| Crystal | Space group | Case | Theory | Remark | Surface energy σ [J/m^2] |
|---|---|---|---|---|---|
| TiMoN | I41md | (110) surface, 4.4 Å film | r²SCAN+rVV10 | doubtful: it includes the strain energy of another functional's geometry | 3.1 |